{"compound": "Ag2CuGaSe4", "space_group": "I-4", "method": "r²SCAN", "mean Ag Bader volume [Å³]": 22.4, "mean Cu Bader volume [Å³]": 14.6, "mean Ga Bader volume [Å³]": 14.8, "mean Se Bader volume [Å³]": 29.0}